Calculations on Au$_\text{Pd}$[0] in Au$_3$PdMn$_2$ [#65] (36-atom cell) with PBEsol+DMFT yield a long-time d-shell moment in the paramagnet (maximum over sites) of 3.973 μB and a maximum equal-time d-shell moment of 4.047 μB.
With PBEsol+DMFT, we obtain for the (110) surface of Rh2NiSn [Fm-3m] (6.5 Å film) a long-time d-shell moment in the paramagnet (maximum over sites) of 0.751 μB, a maximum equal-time d-shell moment of 1.188 μB and a mass enhancement m*/m of 1.946.
With PBEsol+DMFT, we obtain for S substituting for O (site 3 of 3) in LaFe3B4O12 [R32] (4.17% S) (remark: not the ground state) a long-time d-shell moment in the paramagnet (maximum over sites) of 4.751 μB and a maximum equal-time d-shell moment of 4.774 μB.
With PBEsol+DMFT, we obtain for Ga$_3$Mn [#136] a long-time d-shell moment in the paramagnet (maximum over sites) of 0.810 μB, a maximum equal-time d-shell moment of 2.051 μB and a mass enhancement m*/m of 1.860.
With PBEsol+DMFT, we obtain for C$_\text{N}$ in antiperovskite CuCo$_3$N (1 in 8) a long-time d-shell moment in the paramagnet (maximum over sites) of 0.902 μB and a maximum equal-time d-shell moment of 1.609 μB.
Calculations on Hg substituting for Au in Pd2NiAu [P4/mmm] (1 in 8) with PBEsol+DMFT yield a long-time d-shell moment in the paramagnet (maximum over sites) of 0.826 μB and a maximum equal-time d-shell moment of 1.061 μB.
Calculations on CuAl2-type FeGe$_2$ with PBEsol+DMFT yield a long-time d-shell moment in the paramagnet (maximum over sites) of 0.773 μB and a maximum equal-time d-shell moment of 1.822 μB.
With PBEsol+DMFT, we obtain for PtRu2NiGe4 [Pm] a long-time d-shell moment in the paramagnet (maximum over sites) of 0.092 μB and a maximum equal-time d-shell moment of 1.463 μB.
With PBEsol+DMFT, we obtain for P$_\text{N}$ (next to 6 Ti) in TiVCN [#160] (1 in 8) a long-time d-shell moment in the paramagnet (maximum over sites) of 0.240 μB and a maximum equal-time d-shell moment of 1.780 μB.
Calculations on GaMnSi [#139] with PBEsol+DMFT yield a long-time d-shell moment in the paramagnet (maximum over sites) of 0.302 μB, a maximum equal-time d-shell moment of 1.816 μB and a mass enhancement m*/m of 1.304.
Calculations on Hf$_\text{Ca}$ in powellite (MoCaO$_4$) (1 in 4) with PBEsol+DMFT yield a long-time d-shell moment in the paramagnet (maximum over sites) of 0.811 μB and a maximum equal-time d-shell moment of 1.640 μB.
Calculations on Cl substituting for O (site 3 of 4) in Gd2Mo3O12 [P-421m] (1 in 24) with PBEsol+DMFT yield a long-time d-shell moment in the paramagnet (maximum over sites) of 0.842 μB and a maximum equal-time d-shell moment of 1.665 μB.
With PBEsol+DMFT, we obtain for VHfTaC3 [P3m1] a long-time d-shell moment in the paramagnet (maximum over sites) of 0.153 μB and a maximum equal-time d-shell moment of 1.758 μB.
With PBEsol+DMFT, we obtain for Zr$_\text{Al}$ in AlFe$_3$ [#225] (1 in 8) a long-time d-shell moment in the paramagnet (maximum over sites) of 2.346 μB and a maximum equal-time d-shell moment of 2.632 μB.
Calculations on the (100) face of Fe$_4$NbB$_2$ [#65] (8.4 Å film) with PBEsol+DMFT yield a long-time d-shell moment in the paramagnet (maximum over sites) of 1.965 μB and a maximum equal-time d-shell moment of 2.430 μB.
Calculations on N$_\text{i}$[0] in Co$_4$YBaP$_4$ [#123] (40-atom cell) with PBEsol+DMFT yield a long-time d-shell moment in the paramagnet (maximum over sites) of 0.302 μB and a maximum equal-time d-shell moment of 1.391 μB.